Relaxed structures from a DFT study of one HCl molecule in amorphous TiSi2O6

They can include metastable forms, forms that only their symmetry keeps from distorting, and reference structures, such as a clean host or a free molecule. Many lattices were held, and may come from another functional. Learned potentials proposed many of the starting structures, and made any amorphous part.

A cell of the film with one added HCl (1 Cl, 1 H, 72 O, 24 Si and 12 Ti atoms), relaxed in r2SCAN+rVV10:
110
Lattice="11.7657 0.1765 -0.2044 0.1759 11.9293 0.0032 -0.2019 0.0015 11.8138" pbc="T T T"
O 9.078 7.589 0.129
O 11.734 0.521 0.406
Si 7.582 8.234 0.478
O 7.054 2.301 0.556
O 10.157 10.564 0.666
O 3.499 2.369 0.765
O 9.76 2.522 0.896
Si 4.876 7.308 1.094
O 6.506 7.296 1.236
O 4.342 8.833 1.203
O 7.611 9.654 1.24
Ti 11.567 2.106 1.294
Ti 3.056 10.081 1.373
Si 8.35 2.102 1.514
O 8.281 0.481 1.892
Ti 8.889 10.709 1.913
O 1.543 9.304 2.048
Si 2.833 2.9 2.136
O 2.564 4.511 2.077
O 4.277 6.467 2.313
O 1.426 2.185 2.384
O 3.763 11.391 2.401
O 8.114 2.922 2.892
O 11.138 8.296 2.924
Si 2.95 5.797 2.955
O 1.732 6.862 3.014
O 10.916 1.502 3.081
O 3.984 2.628 3.248
Si 1.004 8.288 3.184
O 9.09 9.834 3.695
O 6.438 10.823 3.656
O 8.841 7.234 3.864
Si 9.947 8.402 4.015
Ti 4.628 11.173 3.953
Cl 11.267 4.819 4.121
O 6.313 1.851 4.395
Si 7.837 2.349 4.372
O 3.34 5.373 4.458
Si 10.508 1.129 4.569
Si 4.734 2.155 4.591
O 3.965 9.65 4.592
O 8.853 1.117 4.724
O 1.281 8.957 4.654
H 11.365 3.737 4.838
O 5.951 5.631 4.92
Ti 7.362 6.815 4.931
Ti 7.465 10.121 4.904
O 11.141 11.506 4.928
O 4.127 0.701 5.002
O 6.737 8.478 5.145
O 8.113 3.547 5.439
Si 4.547 4.986 5.461
O 10.597 8.641 5.506
O 4.631 3.375 5.646
O 11.059 2.083 5.796
Ti 0.221 9.955 5.854
Ti 3.037 9.281 6.137
O 6.95 11.218 6.269
O 8.301 6.346 6.388
O 1.774 10.551 6.5
Ti 8.547 4.581 6.825
O 2.521 7.645 6.759
O 4.133 5.578 6.902
O 8.596 9.495 6.901
O 10.299 4.284 7.298
O 4.297 9.715 7.331
O 1.475 5.297 7.422
Si 2.795 6.241 7.53
Ti 10.107 8.551 7.606
Si 7.627 10.605 7.623
Ti 10.933 2.231 7.67
O 10.873 6.945 7.706
O 11.476 9.876 7.679
O 11.391 0.525 8.113
O 7.282 4.398 8.085
Ti 11.665 5.352 8.09
O 8.504 11.669 8.427
O 9.3 2.142 8.459
O 6.547 9.947 8.597
Si 4.957 9.803 8.801
O 0.316 3.001 8.985
Si 0.254 10.87 8.956
O 3.091 6.457 9.108
O 1.85 10.863 9.129
O 5.693 6.13 9.342
O 9.434 8.556 9.313
Si 8.522 1.037 9.365
Si 7.026 5.245 9.441
O 8.32 6.221 9.63
O 4.418 11.097 9.605
O 4.553 8.512 9.656
O 7.115 1.661 9.821
Si 4.41 6.931 9.906
O 0.179 5.181 10.091
O 11.352 10.73 10.19
Si 2.948 11.473 10.155
O 2.688 1.14 10.294
Si 8.522 7.673 10.312
Si 0.734 3.674 10.474
O 2.368 3.69 10.484
O 4.852 2.662 10.555
O 9.336 0.561 10.675
O 6.956 4.21 10.665
O 7.057 8.368 10.681
Si 6.43 2.693 10.867
Si 3.311 2.471 10.982
Si 10.649 11.574 11.386
O 4.241 6.663 11.491
O 2.626 10.779 11.575
O 0.145 3.001 11.788

A cell of the film with one added HCl (1 Cl, 1 H, 72 O, 24 Si and 12 Ti atoms), relaxed in r2SCAN+rVV10:
110
Lattice="11.7657 0.1765 -0.2044 0.1759 11.9293 0.0032 -0.2019 0.0015 11.8138" pbc="T T T"
O 0.337 3.112 0.017
O 9.045 7.493 0.333
O 11.74 0.575 0.381
Si 7.58 8.278 0.438
O 7.041 2.189 0.487
O 10.167 10.591 0.547
O 3.543 2.445 0.776
O 9.735 2.565 0.869
Si 4.808 7.371 1.073
O 6.434 7.398 1.145
O 7.579 9.731 1.142
O 4.247 8.883 1.208
Ti 11.552 2.155 1.274
Ti 2.925 10.091 1.365
Si 8.332 2.099 1.466
Ti 8.919 10.711 1.806
O 8.325 0.476 1.861
Si 2.827 2.93 2.137
O 2.557 4.54 2.091
O 1.454 9.281 2.065
O 4.255 6.519 2.308
O 1.42 2.211 2.358
O 3.574 11.418 2.409
O 8.033 2.919 2.836
O 11.101 8.25 2.929
O 10.897 1.557 3.033
Si 2.954 5.821 2.968
O 1.712 6.854 3.066
Si 0.956 8.265 3.217
O 3.945 2.634 3.274
O 9.018 9.781 3.57
O 6.27 10.844 3.595
O 8.854 7.165 3.883
Ti 4.483 11.184 3.932
Si 9.903 8.387 4.003
Si 7.793 2.327 4.319
O 6.276 1.811 4.372
Si 10.457 1.137 4.5
O 3.36 5.378 4.459
O 8.807 1.087 4.609
Si 4.713 2.155 4.6
O 3.901 9.651 4.632
O 1.212 8.945 4.684
Ti 7.411 10.099 4.699
O 11.105 11.502 4.813
O 5.97 5.632 4.874
O 4.101 0.699 5.017
Ti 7.409 6.761 4.986
O 6.823 8.469 5.163
O 8.079 3.492 5.416
Si 4.578 4.997 5.449
O 10.479 8.758 5.485
O 4.67 3.389 5.646
O 10.951 2.035 5.764
Ti 0.122 9.972 5.831
Ti 2.966 9.314 6.172
O 7.367 11.039 6.218
O 8.316 6.192 6.402
O 1.715 10.63 6.44
H 1.999 0.544 6.747
O 2.493 7.649 6.747
Ti 8.564 4.435 6.859
O 4.188 5.623 6.882
Cl 2.136 1.799 7.068
O 10.361 4.274 7.201
O 1.551 5.26 7.429
O 4.189 9.767 7.402
Si 2.834 6.255 7.513
O 8.583 9.115 7.465
Ti 10.976 2.245 7.587
O 10.925 6.874 7.593
O 11.506 9.879 7.677
Si 7.745 10.484 7.707
Ti 10.225 8.47 7.896
O 11.354 0.535 8.077
O 7.306 4.391 8.145
O 9.271 2.155 8.291
Ti -0.043 5.128 8.28
O 8.628 11.598 8.446
O 6.461 10.177 8.585
Si 4.916 9.883 8.842
Si 0.26 10.903 8.915
O 0.215 3.079 9.052
O 3.158 6.517 9.075
O 1.856 10.926 9.069
Si 8.564 1.056 9.271
O 5.767 6.165 9.419
Si 7.068 5.227 9.508
O 7.135 1.645 9.727
O 9.913 8.276 9.679
O 4.665 8.55 9.696
O 4.362 11.127 9.709
O 8.412 6.122 9.769
Si 4.456 6.969 9.91
O 0.241 5.27 10.08
O 11.382 10.779 10.156
Si 2.874 11.497 10.193
O 2.593 1.148 10.398
O 4.833 2.57 10.498
Si 0.728 3.748 10.499
O 2.367 3.705 10.478
Si 8.729 7.538 10.484
O 9.41 0.684 10.601
O 7.31 8.405 10.608
O 6.911 4.158 10.694
Si 6.415 2.622 10.807
Si 3.299 2.482 10.99
Si 10.673 11.648 11.322
O 4.171 6.707 11.481
O 2.46 10.74 11.555

A cell of the film with one added HCl (1 Cl, 1 H, 72 O, 24 Si and 12 Ti atoms), relaxed in r2SCAN+rVV10:
110
Lattice="11.7657 0.1765 -0.2044 0.1759 11.9293 0.0032 -0.2019 0.0015 11.8138" pbc="T T T"
O 9.085 7.48 0.313
O 7.107 2.121 0.494
Si 7.612 8.237 0.481
O -0.004 0.339 0.625
O 10.232 10.507 0.572
O 3.562 2.356 0.741
O 9.793 2.548 0.879
Si 4.856 7.37 1.062
O 4.315 8.894 1.109
O 6.481 7.377 1.237
O 7.642 9.697 1.172
Ti 11.6 2.112 1.27
Ti 2.982 10.076 1.381
Si 8.398 2.051 1.475
Ti 8.993 10.66 1.835
O 8.42 0.432 1.881
O 2.644 4.525 2.019
Si 2.887 2.91 2.098
O 1.538 9.307 2.168
O 1.461 2.233 2.343
O 4.237 6.578 2.304
O 3.649 11.401 2.42
O 8.078 2.872 2.837
Si 2.958 5.813 2.925
O 11.123 8.283 2.947
O 10.96 1.534 3.044
O 1.68 6.802 3.038
O 4.02 2.623 3.227
Si 0.987 8.241 3.244
O 9.039 9.771 3.626
O 6.292 10.856 3.624
O 8.877 7.155 3.878
Si 9.929 8.373 4.032
Ti 4.499 11.194 3.973
Si 7.844 2.311 4.33
O 6.322 1.807 4.407
O 3.363 5.363 4.417
Si 10.532 1.098 4.511
Si 4.749 2.156 4.585
O 8.878 1.094 4.653
O 1.252 8.854 4.741
O 3.912 9.658 4.653
Ti 7.416 10.103 4.73
O 5.986 5.613 4.818
O 11.139 11.45 4.801
Ti 7.405 6.766 4.949
O 4.095 0.733 5.029
O 6.806 8.458 5.133
O 8.13 3.508 5.395
Si 4.588 4.997 5.402
O 10.515 8.688 5.522
O 4.664 3.392 5.624
O 11.086 1.975 5.776
Ti 0.171 9.929 5.844
Ti 3.014 9.325 6.223
O 7.308 11.049 6.249
O 8.309 6.223 6.39
O 1.723 10.579 6.481
Ti 8.6 4.476 6.82
O 4.224 5.64 6.832
O 2.568 7.68 6.871
O 10.387 4.225 7.186
O 1.578 5.266 7.354
O 8.591 9.112 7.354
O 4.268 9.846 7.397
Si 2.882 6.23 7.523
Ti 10.991 2.182 7.596
O 10.946 6.83 7.643
O 11.513 9.851 7.684
Si 7.755 10.46 7.704
Ti 10.218 8.454 7.837
O 11.496 0.512 8.079
O 7.398 4.325 8.138
Ti -0.002 5.082 8.205
O 9.338 2.076 8.359
O 8.685 11.539 8.444
O 6.524 10.116 8.644
O 0.365 3.015 8.928
Si 4.967 9.82 8.854
Si 0.332 10.851 8.919
O 3.208 6.33 9.103
O 1.925 10.812 9.104
Si 8.602 0.973 9.307
O 5.816 6.048 9.395
Si 7.139 5.155 9.505
O 9.814 8.316 9.607
O 4.682 8.419 9.568
O 7.166 1.563 9.731
O 8.45 6.094 9.765
O 4.417 10.989 9.824
Si 4.511 6.858 9.893
O 0.296 5.168 10.041
O 11.418 10.768 10.15
Si 2.923 11.434 10.217
O 2.693 1.108 10.284
Si 0.807 3.636 10.425
O 2.44 3.651 10.448
O 4.907 2.552 10.507
Si 8.706 7.528 10.469
O 9.412 0.6 10.657
O 7.025 4.082 10.691
H 0.804 6.562 10.75
O 7.256 8.331 10.654
Si 6.486 2.562 10.816
Si 3.366 2.423 10.955
Cl 1.058 7.777 11.216
Si 10.712 11.581 11.348
O 4.304 6.646 11.48
O 2.442 10.829 11.629
O 0.183 2.984 11.729

A cell of the film with one added HCl (1 Cl, 1 H, 72 O, 24 Si and 12 Ti atoms), relaxed in r2SCAN+rVV10:
110
Lattice="11.7657 0.1765 -0.2044 0.1759 11.9293 0.0032 -0.2019 0.0015 11.8138" pbc="T T T"
O 8.877 7.583 0.33
O 11.709 0.514 0.443
O 7.153 1.957 0.444
Si 7.457 8.447 0.393
O 10.22 10.479 0.497
H 5.161 5.01 0.615
O 3.466 2.337 0.69
O 9.776 2.619 0.855
Si 4.637 7.73 1.019
O 6.255 7.694 1.143
O 7.553 9.92 1.05
Ti 11.562 2.155 1.233
O 4.152 9.259 1.168
Ti 2.704 10.293 1.41
Si 8.411 2.052 1.46
Cl 5.99 4.619 1.512
Ti 8.999 10.677 1.773
O 8.536 0.456 1.926
O 2.7 4.609 1.92
Si 2.843 2.977 2.04
O 1.365 9.247 2.061
O 3.974 6.89 2.205
O 1.381 2.398 2.316
O 3.289 11.596 2.513
O 8.023 2.9 2.788
Si 2.855 5.918 2.846
O 10.964 8.301 2.896
O 10.929 1.598 3.024
O 1.479 6.767 3.008
O 3.933 2.635 3.193
Si 0.828 8.232 3.195
O 8.888 9.77 3.538
O 6.09 10.97 3.583
O 8.746 7.161 3.84
Si 9.781 8.392 3.99
Ti 4.307 11.299 3.961
Si 7.777 2.4 4.305
O 3.319 5.487 4.325
O 6.249 1.914 4.398
Si 10.461 1.157 4.477
O 8.813 1.195 4.639
Si 4.669 2.232 4.565
O 3.757 9.738 4.621
Ti 7.276 10.168 4.606
O 1.103 8.88 4.675
O 11.011 11.486 4.741
O 5.91 5.68 4.807
Ti 7.311 6.831 4.957
O 4.03 0.816 5.059
O 6.702 8.537 5.079
O 8.059 3.616 5.349
Si 4.492 5.088 5.356
O 10.354 8.742 5.473
O 4.542 3.485 5.578
Ti 11.782 10.129 5.585
O 11.036 2.01 5.751
Ti 2.876 9.396 6.194
O 7.437 11.038 6.155
O 8.239 6.295 6.382
O 1.568 10.63 6.415
Ti 8.495 4.547 6.815
O 4.121 5.736 6.783
O 2.448 7.758 6.88
O 10.264 4.255 7.226
O 1.485 5.322 7.314
O 4.126 9.974 7.343
Si 2.775 6.295 7.498
O 8.462 9.021 7.47
Ti 10.901 2.213 7.563
O 10.851 6.859 7.629
O 11.419 9.867 7.652
Si 7.737 10.461 7.654
Ti 10.136 8.459 7.899
O 11.41 0.537 8.047
Ti 11.691 5.283 8.006
O 7.234 4.449 8.094
O 9.237 2.072 8.323
O 8.728 11.476 8.414
O 6.405 10.341 8.508
Si 4.929 9.773 8.729
O 0.332 3.006 8.85
Si 0.271 10.878 8.86
O 1.87 10.838 9.031
O 3.112 6.365 9.083
O 4.918 8.212 9.093
Si 8.571 0.923 9.265
Si 7.072 5.099 9.569
O 7.087 1.402 9.684
O 9.814 8.29 9.687
O 5.636 5.794 9.784
O 8.288 6.162 9.789
Si 4.439 6.875 9.841
O 4.286 10.623 9.943
O 0.269 5.147 9.997
O 11.413 10.774 10.116
O 2.892 1.03 10.178
Si 2.879 11.365 10.185
Si 0.788 3.618 10.351
O 2.426 3.579 10.354
Si 8.595 7.591 10.476
O 9.409 0.615 10.618
O 4.945 2.63 10.553
O 7.25 3.895 10.609
O 7.196 8.502 10.559
Si 6.529 2.459 10.788
Si 3.386 2.393 10.904
Si 10.7 11.587 11.313
O 4.037 7.114 11.392
O 0.169 2.936 11.645
O 2.231 10.936 11.595
